Simulation summary

r2SCAN+rVV10 run on As2Se3 (amorphous), reaction Se-Se + H2 → Se-H + H-Se of one molecule with one Se-Se bond, at one 2.37 Å bond picked for a low transition state, with the attacked Se bonded to 1 Se and 1 As, and the leaving Se to 1 Se and 1 As at an angle of 86° to the bond, with the molecule beside it, before it reacts (remark: a learned potential made the glass) finished: Bader charge of the attacked Se = -0.14 e, Bader charge of the leaving Se = -0.19 e, Bader charge of the molecule's attacking H = -0.02 e, Bader charge of the transferred H = -0.01 e